{"compound": "O_i in amorphous InGaZnO4 with a low mass density of 5.53 g/cm³", "system": "peroxide configuration when the defect charge is 0, one O coordinated to In at 2.29 and 2.29 Å, the other to In at 2.12, 2.22 and 2.31 Å", "method": "HISS", "remark": "a learned potential made the glass; not checked against measurements, and a related check on crystals missed; a single hole may be bound too weakly; one site in one model", "trap depth E_c − E_t (0/-) [eV]": 1.50, "trap depth E_c − E_t (-/2-) [eV]": 1.86, "trap level E_t − E_v (0/-) [eV]": 1.80, "trap level E_t − E_v (-/2-) [eV]": 1.43}